Calculated properties

| compound | symmetry | case | method | Bader charge on Bi for defect charge state q = +2 [e] |
|---|---|---|---|---|
| wurtzite InN | P63mc | Bi on In's site | r²SCAN | 1.86 |